Calculated properties

Task: estimate the r²SCAN on r²SCAN+rVV10 geometries result for a surface Mo atom (bonded to 10 Mo, and to Zn of the adsorbate; level with the adsorbate-free surface's top heavy atom; one of 4 alike) beside the adsorbed product of the step ZnEt* → Zn* + Et* (earlier: ZnEt2 dissociates at its bond to Et) on pristine molybdenum (110) substrate (θ = 0.89 nm⁻²) (remark: the product may have lower forms).
Answer: Q_Bader of Mo (ground state) -0.07 e, net Bader charge of the core-ionized molybdenum atom, core-hole charge included -0.52 e and full span of initial-state Mo 3d5/2 XPS shifts within the set of like atoms (highest − lowest) 0.19 eV

Q: What does optB86b-vdW give for monolayer PtSe2 on monolayer HfSe2 in antiparallel AbC AcB stacking (stacking written from the bottom layer up, anion sites capitalized, lattice mismatch fully accommodated by strain) (remark: not checked against measurements)?
A: The Δφ (electrostatic potential in vacuum, above minus below) is -36.5 mV, the interlayer shear phonon frequency with the layers treated as rigid is 14.2 cm-1 and the rigid-layer breathing mode frequency is 27.4 cm-1.

Q: What does r²SCAN on r²SCAN+rVV10 geometries give for hexagonal 2H-WS2 (P63/mmc) with S sites 1.56% occupied by N (5.7×10²⁰ dopants/cm³) (bulk layered structure, periodically repeated neutral impurities, r2SCAN+rVV10 lattice of the pure host, spin-orbit coupling not included) (remark: not checked against measurements)?
A: The energy of the conduction valley at 0.25 of the way from K to H relative to the band edge (undoped host) is 0.169 eV and the change on doping in the energy of the conduction valley at 0.25 of the way from K to H relative to the band edge is -0.069 eV.

Task: estimate the r²SCAN result for an In atom (with a share of the trapped electrons; neighbours O at 2.06, 2.08 and 2.15 Å; nearest metal In at 2.77 Å; 2.06 Å from the defect) at an O vacancy holding one H (charge -1; as H on metal; the missing O was bonded to 2 In and 1 Zn; nearest metals In at 2.1 Å, In at 2.1 Å, Zn at 2.2 Å, Zn at 2.7 Å and Zn at 3.6 Å) in a-InGaZnO4 at a low density of 4.75 g/cm³ (remark: such values missed their lab check, which had only other elements; a learned potential made the glass; metals trap two of the electrons, and in HSE06 such forms are almost never as stable as charge +1).
Answer: ¹¹⁵In NMR quadrupolar coupling parameter C_Q -243 MHz and EFG tensor asymmetry 0.43

Q: What does HSE06 give for the Au_Si defect in diamond cubic Si (defect charge of -1) (remark: rough, as its electronic state depends on the k-points)?
A: The radial distance R of the 4 nearest Si atoms from Au is 2.39 Å.

Q: What does transition-state theory on rev-vdW-DF2//r²SCAN+rVV10 give for the reaction Ru(dmbd)(CO)3 → C9H9O3Ru* + H* (by C-H scission; Ru(dmbd)(CO)3 = tricarbonyl(2,3-dimethylbutadiene)ruthenium) at a full inhibitor layer of (dimethylamino)trimethylsilane (bound by SiMe3(NMe2) → SiC5H14N* + ½ H2; 1.9 per nm²) on clean (0001) surface of ruthenium (A = 1.57 nm², P = 10 Pa) (remark: not checked against measurements; the inhibitors move aside, over an unknown barrier; with estimated vibrations)?
A: The Arrhenius activation energy of the reaction from the adsorbed state at 250 °C is 1.26 eV, the log10 of the rate constant from the adsorbed state in s⁻¹ at 250 °C is -0.4, the log10 of the reverse rate constant in s⁻¹ at 250 °C is 5.5 and the log10 of the reaction probability at 250 °C is -15.6.

Task: estimate the r²SCAN on r²SCAN+rVV10 geometries result for a C atom (in C9H10O2Ru; bonded to 2 H, C and Ru) of reacted RuCpEt(CO)2 (inserted into a surface Si-N bond) on amorphous Si3N4 bearing 4.3 NH2 groups and 4.3 NH groups per square nanometer (θ = 0.86 nm⁻²) (remark: one small patch, and a learned potential made the glass; the surface is metastable, as it has a lower form; other products may be lower).
Answer: Q_Bader of C (ground state) -0.06 e, net Bader charge of the core-ionized carbon atom, core-hole charge included -1.03 e and number of electrons gained by the adsorbate on core-hole formation from Bader analysis, which overestimates the charge transfer 0.14

Task: estimate the HSE06 + transition-state theory with a kT/h prefactor result for near-interface Ge dangling bond (back bonds: 2 Ge, 1 O) in Al2O3 on Ge(001) (0.3 Å into the Ge from interface 2, the lower (001) face of Ge against Al2O3, total charge 0, reaction: Ge• + HF → Ge-F + H) (remark: one path at one site in one model; the released atom ends up bonded, not free; not checked against measurements).
Answer: base-10 logarithm of the reverse rate constant (s⁻¹) including zero-point energy at 125 °C 10.7 and base-10 logarithm of the reverse rate constant (s⁻¹) including zero-point energy at 400 °C 11.8

Task: estimate the r²SCAN+rVV10 result for an Al atom (bonded to F and 2 C, and to O of the surface) of intact adsorbed AlMe2F on α-cristobalite SiO2(101) with 4.9 single silanols per nm² (coverage 0.61 per nm²).
Answer: interatomic distance between bonded Al and F atoms 1.74 Å, smallest bonded Al–C distance 1.94 Å, d_max(Al–C) 1.95 Å, Al(adsorbate)-O(surface) bond distance 1.95 Å and z − z(top heavy atom of the adsorbate-free surface) 1.6 Å

Task: estimate the ωB97M(2) with measured sublimation enthalpies result for the reaction Ir(CH2CHCHCH2)Cp(g) + 9 HCOOH(g) → Ir(s) + 18 CO(g) + 29/2 H2(g) (remark: the same calculation in ωB97M-V missed its lab check).
Answer: ΔH_298K for the reaction 12.90 eV

Q: What does ωB97M-V//ωB97X-D3(BJ) give for the gas-phase H-loss channel [RuH(CO)]⁺ → [Ru(CO)]⁺ + H (remark: not checked against measurements)?
A: The 0 K dissociation energy is 2.31 eV.

Q: What does PBEsol on rescaled r²SCAN geometries give for a free-standing 0.57 nm diameter [100] nanowire of RuSi (Pm-3m) (6 atoms per repeat, as Ru3Si3) (remark: this method missed its lab check on elements' work functions)?
A: The WF is 4.20 eV.

Q: What does HSE06 give for the As_O defect in α-Al2O3 (R-3c) (remark: a further charge may be stable; not checked against measurements)?
A: The maximum stable charge state is 5 e and the lowest stable defect charge state is -1 e.

Q: What does r²SCAN+rVV10 give for a top Co atom (originally bonded to 5 Cl) carrying 2 Me2amd (the surface has 2 Cl fewer; Me2amd = N,N'-dimethylacetamidinate) on CoCl2(10-14) (1.49 nm² cell) (remark: another spin state is close in energy)?
A: The QTAIM charge of the Co atom is 1.25 e, the total Bader charge on the ligands is -0.96 e, the outward atomic displacement of Co is 0.46 Å, the minimum bond length of the Co atom to the surface is 2.46 Å and the N_b(Co–surface), remaining is 3.

Q: What does rev-vdW-DF2 give for an ordered monolayer of the amine C6H7N (R-NH2 → RNH2*, R = phenyl) on clean monoclinic HfO2(-111) (2-molecule cell, 4.58 molecules/nm²) (remark: not checked against measurements; protons moved, so the layer isn't quite the equation's product)?
A: The grafting energy per molecule from the vapour onto the ungrafted surface (favourable when negative) is -1.20 eV and the monolayer formation energy per unit area from the uncoated surface and the gas (negative if favourable) is -5.5 eV/nm².

Task: estimate the rev-vdW-DF2 result for substitutional Cl at a top-layer Si site of the Si-terminated CoSi2(111) surface (remark: this method missed its lab check on pure metals; the thin clean slab is slightly more stable with its upper planes slid).
Answer: formation energy of substitutional Cl on the Si site relative to HCl(g) − 1/2 H2(g) and Si(s) 0.22 eV and segregation energy ΔE_seg referenced to a like site 6.1 Å beneath the surface (negative values favour this site) -2.77 eV

Task: estimate the optB88-vdW on rev-vdW-DF2 geometries result for an ordered monolayer of the phosphonic acid C18H39O3P (R-PO(OH)2 → RPO3H* + ½ H2, R = octadecyl) on bare Ta(110) (4.35 molecules per nm², 1 per cell) (remark: not checked against measurements; noisy by about 0.05 eV).
Answer: bare-substrate work function 4.99 eV

Q: What does LAK + Boltzmann transport give for clean, flat Si-terminated C40-TaSi2(10-11) surface (termination with the outermost layer 0.67 Å above the (Si) layer beneath it, primitive surface unit cell) (remark: the same calculation in r2SCAN missed its lab check on pure metals; a lower electronic state was found but not used)?
A: The non-specularity 1 − p of electron scattering (0 if specular) is 0.529, the surface-scattering contribution to the resistivity–thickness product per surface, thick-film limit, averaged over current directions is 21.00 μΩ cm nm, the (ρ − ρ_bulk)·d per surface of a thick film, current parallel to [1-210] is 13.84 μΩ cm nm, the (ρ − ρ_bulk)·d per surface of a thick film, current parallel to [10-1-2] is 28.09 μΩ cm nm, the fraction of drift momentum lost in electron scattering, 1 - p, before relaxation (0 if specular) is 0.550 and the slope of film resistivity versus inverse thickness per surface, thick-film limit, if surface scattering were fully diffuse is 39.73 μΩ cm nm.

Task: estimate the LDA on r²SCAN+rVV10 geometries result for a slab model of the orthorhombic Pca21 ZrO2 (100) surface (free-standing, 6 cation layers) (c as the polar axis, 2 surface oxygen exchanged one-for-one for NH on each side per 26 Å² cell) (remark: not checked against measurements).
Answer: surface energy (mean of both faces, relative to the crystal and free NH3 and H2O at 0 K) 2.94 J m-2, energy with respect to the bulk monoclinic (P21/c) phase and isolated NH3 and H2O molecules at 0 K 827.8 meV per cation, parent bulk phase energy with the monoclinic (P21/c) bulk set to zero 40.1 meV per cation and formation energy per NH replacing one O of the pristine slab, using NH3 and producing H2O (negative if favorable) 0.968 eV

Task: estimate the r²SCAN-D4/SMD//B3LYP-D4 result for the reaction of Si(OH)2F-OH with the HF2⁻ ion in water that breaks the Si-O bond (3 additional explicit water molecules, 1 M etchant, associative mechanism) (remark: this method missed its lab check).
Answer: relative Gibbs energy of the pre-reactive complex (25 °C, separated reactants as zero) -7.3 kJ/mol, activation free energy ΔG‡ from the isolated reactants to TS1 at 25 °C (H transfer with formation of the Si-F bond) 20.3 kJ/mol, G(first intermediate, adduct) − G(separated reactants) at 25 °C -1.1 kJ/mol, free energy at 25 °C of the second activated complex (2 hydrogen transfers) relative to the sum of the individual reactant free energies 12.9 kJ/mol, G(INT2, adduct) − G(separated reactants) at 25 °C 10.3 kJ/mol and free energy at 25 °C of the third activated complex (cleavage of the Si-O bond) with the separated reactants taken as zero 18.3 kJ/mol

Q: What does r²SCAN ΔSCF on r²SCAN+rVV10 geometries give for a C atom (in C5H9O2; bonded to 2 O and C) of reacted tBuCOOH (split into C5H9O2 (on Ti) and H (on Ti)) on bare, unpassivated (100) TiN (θ = 0.86 nm⁻²) (remark: not checked against measurements; other products may be lower)?
A: The core-level C 1s binding-energy shift (relative to C bonded to 2 O and C in gaseous tBuCOOH, after adding the adsorbate-free surface's work function) is -4.40 eV, the initial-state part of the C 1s shift (relative to C bonded to 2 O and C in gaseous tBuCOOH, after adding the adsorbate-free surface's work function) is -0.72 eV and the final-state (screening) part of the C 1s shift (relative to C bonded to 2 O and C in gaseous tBuCOOH, after adding the adsorbate-free surface's work function) is -3.68 eV.

Task: estimate the r²SCAN-D4//ωB97X-D3(BJ) result for the electron-induced fragmentation of gas-phase PI into I⁺, a neutral phosphorus atom and 2 outgoing electrons (remark: not checked against measurements).
Answer: reaction threshold energy from thermochemistry at 0 K 12.72 eV

Task: estimate the r²SCAN+rVV10//rev-vdW-DF2 result for atomic I adsorbed on Si-terminated hexagonal MoSi2(10-11) (remark: the same calculation in rev-vdW-DF2 missed its lab check; the surface itself rearranges).
Answer: energy of adsorption (negative = exothermic) -2.79 eV and E_form using HI gas and H2 gas as references -1.70 eV

Q: What does RPBE ΔSCF on r²SCAN+rVV10 geometries give for a Co atom (bonded to 3 C and N, and to Al of the surface) of intact adsorbed Co(CO)3(NO) on bare, unpassivated (110) NiAl (θ = 1.08 nm⁻²) (remark: not checked against measurements; less sure for a transition metal in a compound)?
A: The Co 2p3/2 core-electron binding energy shift (ΔCEBE) relative to Co attached to N and 3 C in an isolated Co(CO)3(NO) molecule, after adding the adsorbate-free slab's work function is -3.28 eV.